Computed values

4H-carborundum, Nb dopant on a Si site, 4H, Si(k) site, q = +1 by r2SCAN -> Nb displacement from the ideal lattice site 0.06 angstrom
threefold-coordinated N with a dangling bond (bonded to three Ga) near Si3N4/GaN interfaces on polar GaN faces, 0.9 Å into the GaN from interface 2, the N face, (000-1), of GaN against Si3N4, total charge 0, reaction: N• + H2 → N-H + H by r2SCAN+rVV10 (remark: one path at one site in one model; the released atom ends up bonded, not free; an end point may not be fully relaxed; not checked against measurements) -> activation barrier in the forward direction 0.26 eV, reverse activation energy 0.86 eV, reaction energy, ΔE -0.59 eV